- Al4TaTi (#10), (100)-oriented surface, 12.1 Å film: DFT (LDA) density of states within about 0.2 eV of the Fermi level 0.467 states/eV per atom
- NbO (Pm-3m): DFT (LDA) density of states within about 0.2 eV of the Fermi level 0.381 states/eV per atom